Computed values

Pt<sub>7</sub>Si<sub>4</sub>Y<sub>3</sub> (C2/m) was studied in r2SCAN meta-GGA, where its interband ε2 (3 eV) equals 14 and its interband ε2 (5 eV) equals 7.9.

Within r2SCAN meta-GGA, B<sub>2</sub>CCeNi<sub>2</sub> (I4/mmm) is found to have an interband ε2 (3 eV) of 10 and an interband ε2 (5 eV) of 6.1.

Within r2SCAN meta-GGA, Hf<sub>4</sub>NO (I4<sub>1</sub>md) is found to have an interband ε2 (3 eV) of 12 and an interband ε2 (5 eV) of 7.6.

FrKPo<sub>4</sub> (P4/mmm) was studied in r2SCAN+rVV10, where its interband ε2 (3 eV) equals 0.18 and its interband ε2 (5 eV) equals 3.4.

Within r2SCAN meta-GGA, Cu<sub>3</sub>F<sub>12</sub>Li<sub>4</sub>Na (Im-3) is found to have an interband ε2 (3 eV) of 0.22 and an interband ε2 (5 eV) of 2.4.

Within r2SCAN meta-GGA, O<sub>5</sub>Sb<sub>5</sub>Sm<sub>9</sub> (P4/n) is found to have an interband ε2 (3 eV) of 8.4 and an interband ε2 (5 eV) of 8.2.

Within r2SCAN+rVV10, Cu2PdSiTe4 (I-42m) is found to have an interband ε2 (0.5 eV) of 57, an interband ε2 (0.75 eV) of 20, an interband ε2 (1 eV) of 11, an interband ε2 (1.25 eV) of 6.7, an interband ε2 (1.5 eV) of 4.1 and an interband ε2 (2 eV) of 5.7.

Al<sub>4</sub>C<sub>6</sub>Ti<sub>3</sub> (R-3m) was studied in r2SCAN meta-GGA, where its interband ε2 (0.5 eV) equals 6.9, its interband ε2 (0.75 eV) equals 15, its interband ε2 (1 eV) equals 13, its interband ε2 (1.25 eV) equals 21, its interband ε2 (1.5 eV) equals 16 and its interband ε2 (2 eV) equals 7.0.

Within r2SCAN meta-GGA, CuGaMgPd (F-43m) is found to have an interband ε2 (3 eV) of 13 and an interband ε2 (5 eV) of 5.7.

HfMgS<sub>4</sub>Sc (Imma) was studied in r2SCAN meta-GGA, where its interband ε2 (0.5 eV) equals 2.3, its interband ε2 (0.75 eV) equals 3.0, its interband ε2 (1 eV) equals 2.1, its interband ε2 (1.25 eV) equals 0.79, its interband ε2 (1.5 eV) equals 0.24 and its interband ε2 (2 eV) equals 0.27.

CaN<sub>2</sub>Re (P4/mmm) was studied in r2SCAN meta-GGA, where its interband ε2 (0.5 eV) equals 15, its interband ε2 (0.75 eV) equals 7.3, its interband ε2 (1 eV) equals 8.2, its interband ε2 (1.25 eV) equals 9.4, its interband ε2 (1.5 eV) equals 5.7 and its interband ε2 (2 eV) equals 14.

Ga<sub>3</sub>RhScSi<sub>2</sub>Y<sub>2</sub> (Amm2) was studied in r2SCAN meta-GGA, where its interband ε2 (0.5 eV) equals 26, its interband ε2 (0.75 eV) equals 13, its interband ε2 (1 eV) equals 16, its interband ε2 (1.25 eV) equals 19, its interband ε2 (1.5 eV) equals 22 and its interband ε2 (2 eV) equals 21.

Within r2SCAN meta-GGA, Y2Ni2Pt (Immm) is found to have an interband ε2 (3 eV) of 14 and an interband ε2 (5 eV) of 6.8.

Ca<sub>3</sub>Ge<sub>2</sub>In<sub>4</sub> (P-62m) was studied in r2SCAN meta-GGA, where its interband ε2 (3 eV) equals 15 and its interband ε2 (5 eV) equals 4.1.

Within r2SCAN meta-GGA, Ca<sub>5</sub>Ir<sub>19</sub>P<sub>12</sub> (P-62m) is found to have an interband ε2 (3 eV) of 14 and an interband ε2 (5 eV) of 9.6.

Within r2SCAN meta-GGA, SrNi2Si (P63/mmc) is found to have an interband ε2 (3 eV) of 7.0 and an interband ε2 (5 eV) of 4.5.

LaPd<sub>2</sub>Sn (Pnma) was studied in r2SCAN meta-GGA, where its interband ε2 (3 eV) equals 12 and its interband ε2 (5 eV) equals 7.7.

Within r2SCAN meta-GGA, Y6SiAs2Se3 (C2/m) is found to have an interband ε2 (0.5 eV) of 2.5, an interband ε2 (0.75 eV) of 0.73, an interband ε2 (1 eV) of 0.78, an interband ε2 (1.25 eV) of 1.8, an interband ε2 (1.5 eV) of 2.7 and an interband ε2 (2 eV) of 5.8.

Sc3RuZn8 (P3m1) was studied in r2SCAN meta-GGA, where its interband ε2 (3 eV) equals 16 and its interband ε2 (5 eV) equals 9.1.

Within r2SCAN meta-GGA, Ge<sub>6</sub>MoZr<sub>2</sub> (C222) is found to have an interband ε2 (0.5 eV) of 49, an interband ε2 (0.75 eV) of 38, an interband ε2 (1 eV) of 37, an interband ε2 (1.25 eV) of 31, an interband ε2 (1.5 eV) of 26 and an interband ε2 (2 eV) of 29.

CaNi5P3 (Cmcm) was studied in r2SCAN meta-GGA, where its interband ε2 (3 eV) equals 8.3 and its interband ε2 (5 eV) equals 6.4.

BaLaPtTe<sub>3</sub> (Cmcm) was studied in r2SCAN+rVV10, where its interband ε2 (3 eV) equals 9.6 and its interband ε2 (5 eV) equals 7.7.

Ba<sub>2</sub>GaZn<sub>3</sub> (Cm) was studied in r2SCAN meta-GGA, where its interband ε2 (0.5 eV) equals 43, its interband ε2 (0.75 eV) equals 37, its interband ε2 (1 eV) equals 33, its interband ε2 (1.25 eV) equals 24, its interband ε2 (1.5 eV) equals 21 and its interband ε2 (2 eV) equals 16.

Within r2SCAN meta-GGA, La2CuZn (P4/mmm) is found to have an interband ε2 (3 eV) of 7.8 and an interband ε2 (5 eV) of 7.2.

AuGa<sub>3</sub>Mg<sub>3</sub>Pt<sub>2</sub> (P-62m) was studied in r2SCAN meta-GGA, where its interband ε2 (3 eV) equals 5.7 and its interband ε2 (5 eV) equals 5.6.

Au<sub>4</sub>Pd<sub>3</sub>Ti<sub>2</sub> (C2/m) was studied in r2SCAN meta-GGA, where its interband ε2 (0.5 eV) equals 49, its interband ε2 (0.75 eV) equals 32, its interband ε2 (1 eV) equals 30, its interband ε2 (1.25 eV) equals 32, its interband ε2 (1.5 eV) equals 29 and its interband ε2 (2 eV) equals 27.

SrAuZn (Pnma) was studied in r2SCAN meta-GGA, where its interband ε2 (0.5 eV) equals 67, its interband ε2 (0.75 eV) equals 42, its interband ε2 (1 eV) equals 22, its interband ε2 (1.25 eV) equals 14, its interband ε2 (1.5 eV) equals 13 and its interband ε2 (2 eV) equals 14.

Within r2SCAN meta-GGA, Ga<sub>2</sub>MgPd<sub>2</sub> (P4/mbm) is found to have an interband ε2 (3 eV) of 9.5 and an interband ε2 (5 eV) of 6.8.

Within r2SCAN meta-GGA, CuIr<sub>5</sub>Ti<sub>4</sub> (P4/mmm) is found to have an interband ε2 (0.5 eV) of 61, an interband ε2 (0.75 eV) of 36, an interband ε2 (1 eV) of 27, an interband ε2 (1.25 eV) of 19, an interband ε2 (1.5 eV) of 21 and an interband ε2 (2 eV) of 23.

CCo<sub>2</sub>RhSc (P4/mmm) was studied in r2SCAN meta-GGA, where its interband ε2 (0.5 eV) equals 36, its interband ε2 (0.75 eV) equals 29, its interband ε2 (1 eV) equals 26, its interband ε2 (1.25 eV) equals 28, its interband ε2 (1.5 eV) equals 27 and its interband ε2 (2 eV) equals 21.

RuTa<sub>5</sub> (C2/m) was studied in r2SCAN meta-GGA, where its interband ε2 (3 eV) equals 18 and its interband ε2 (5 eV) equals 13.

BiPt<sub>2</sub>Zr<sub>2</sub> (P4/mbm) was studied in r2SCAN meta-GGA, where its interband ε2 (3 eV) equals 16 and its interband ε2 (5 eV) equals 11.